Calculated properties

[r²SCAN] MnNiPtAl (space group F-43m): Drude plasma energy ħΩ_p = 6.73 eV, rms Fermi velocity ⟨v_F²⟩^(1/2) = 6.18 ×10⁵ m/s, bulk resistivity × electron mean free path = 7.99 ×10⁻¹⁶ Ω m², spin polarization P of the electric current = 52 %
[r²SCAN] Pt3Zn7 (space group C2/m): Drude plasma energy ħΩ_p = 6.83 eV, rms Fermi velocity ⟨v_F²⟩^(1/2) = 9.29 ×10⁵ m/s, bulk resistivity × electron mean free path = 10.3 ×10⁻¹⁶ Ω m², ħω_p,min = 6.37 eV, highest plasma frequency ω_p in any direction = 7.12 eV, electrical resistivity times electron mean free path (ρ·λ) for transport along the best axis = 9.55 ×10⁻¹⁶ Ω m²
[r²SCAN] LaTa2Al4 (space group I4/mmm): Drude plasma energy ħΩ_p = 3.53 eV, rms Fermi velocity ⟨v_F²⟩^(1/2) = 3.86 ×10⁵ m/s, bulk resistivity × electron mean free path = 17.1 ×10⁻¹⁶ Ω m², ħω_p,min = 3.11 eV, highest plasma frequency ω_p in any direction = 4.26 eV, electrical resistivity times electron mean free path (ρ·λ) for transport along the best axis = 12.9 ×10⁻¹⁶ Ω m²
[r²SCAN] Co5NiIr6 (space group Immm): Drude plasma energy ħΩ_p = 4.37 eV, rms Fermi velocity ⟨v_F²⟩^(1/2) = 3.49 ×10⁵ m/s, bulk resistivity × electron mean free path = 9.87 ×10⁻¹⁶ Ω m², ħω_p,min = 3.89 eV, highest plasma frequency ω_p in any direction = 4.79 eV, electrical resistivity times electron mean free path (ρ·λ) for transport along the best axis = 8.39 ×10⁻¹⁶ Ω m²
[r²SCAN] Sc2Co3Ru (space group P6_3/mmc): Drude plasma energy ħΩ_p = 3.21 eV, rms Fermi velocity ⟨v_F²⟩^(1/2) = 2.64 ×10⁵ m/s, bulk resistivity × electron mean free path = 14.1 ×10⁻¹⁶ Ω m², ħω_p,min = 2.95 eV, highest plasma frequency ω_p in any direction = 3.68 eV, electrical resistivity times electron mean free path (ρ·λ) for transport along the best axis = 11.4 ×10⁻¹⁶ Ω m²
[r2SCAN+rVV10] Na2CeHfSe4 (space group P2/m): Drude plasma energy ħΩ_p = 2.23 eV, rms Fermi velocity ⟨v_F²⟩^(1/2) = 3.44 ×10⁵ m/s, bulk resistivity × electron mean free path = 35.6 ×10⁻¹⁶ Ω m², ħω_p,min = 0.85 eV, highest plasma frequency ω_p in any direction = 3.14 eV, electrical resistivity times electron mean free path (ρ·λ) for transport along the best axis = 20.1 ×10⁻¹⁶ Ω m²
[r²SCAN] Sr3Ag4Al2 (space group C2/m): Drude plasma energy ħΩ_p = 3.15 eV, rms Fermi velocity ⟨v_F²⟩^(1/2) = 4.27 ×10⁵ m/s, bulk resistivity × electron mean free path = 23.9 ×10⁻¹⁶ Ω m², ħω_p,min = 2.42 eV, highest plasma frequency ω_p in any direction = 3.89 eV, electrical resistivity times electron mean free path (ρ·λ) for transport along the best axis = 16.0 ×10⁻¹⁶ Ω m²
[r2SCAN+U+rVV10] Rb4NaMn3Br12 (space group Im-3m): Drude plasma energy ħΩ_p = 1.11 eV, rms Fermi velocity ⟨v_F²⟩^(1/2) = 2.40 ×10⁵ m/s, bulk resistivity × electron mean free path = 101 ×10⁻¹⁶ Ω m², spin polarization P of the electric current = 100 %
[r²SCAN] Ba2InAl (space group Imm2): Drude plasma energy ħΩ_p = 3.15 eV, rms Fermi velocity ⟨v_F²⟩^(1/2) = 4.56 ×10⁵ m/s, bulk resistivity × electron mean free path = 23.5 ×10⁻¹⁶ Ω m², ħω_p,min = 2.24 eV, highest plasma frequency ω_p in any direction = 3.88 eV, electrical resistivity times electron mean free path (ρ·λ) for transport along the best axis = 15.8 ×10⁻¹⁶ Ω m²
[r²SCAN] Ti2Ge (space group I4/mmm): Drude plasma energy ħΩ_p = 2.38 eV, rms Fermi velocity ⟨v_F²⟩^(1/2) = 2.30 ×10⁵ m/s, bulk resistivity × electron mean free path = 22.4 ×10⁻¹⁶ Ω m², ħω_p,min = 2.25 eV, highest plasma frequency ω_p in any direction = 2.62 eV, electrical resistivity times electron mean free path (ρ·λ) for transport along the best axis = 18.3 ×10⁻¹⁶ Ω m²
[r²SCAN] Cu2TiSn (space group Pmmn): Drude plasma energy ħΩ_p = 3.69 eV, rms Fermi velocity ⟨v_F²⟩^(1/2) = 3.66 ×10⁵ m/s, bulk resistivity × electron mean free path = 14.0 ×10⁻¹⁶ Ω m², ħω_p,min = 2.79 eV, highest plasma frequency ω_p in any direction = 4.17 eV, electrical resistivity times electron mean free path (ρ·λ) for transport along the best axis = 10.9 ×10⁻¹⁶ Ω m²
[r2SCAN+rVV10] MnPdTe2 (space group R3m): Drude plasma energy ħΩ_p = 3.47 eV, rms Fermi velocity ⟨v_F²⟩^(1/2) = 5.40 ×10⁵ m/s, bulk resistivity × electron mean free path = 22.8 ×10⁻¹⁶ Ω m², ħω_p,min = 2.37 eV, highest plasma frequency ω_p in any direction = 3.90 eV, electrical resistivity times electron mean free path (ρ·λ) for transport along the best axis = 18.0 ×10⁻¹⁶ Ω m²